Calculated properties

With r2SCAN, we obtain for WMo2N3 [C2/m] (C2/m order with 33% unlike pairs) a cell volume per atom of 10.0 Å³/atom. Calculations on tetragonal MnFe4B2P [I4/mcm] ((100) plane strained biaxially by -4.5%) with MS2 yield a calculated E_gap of 0.00 eV.